Within r2SCAN, Al2NP (space group P3m1) (+1% biaxial strain in the (0001) plane) (remark: doubtful: the gap is so narrow that the bands may be crossed or inverted) is found to have a calculated minimum direct band gap of 0.042 eV.
Within PBE, CsTlTiCl6 (space group P3m1) is found to have a calculated minimum direct band gap of 2.208 eV.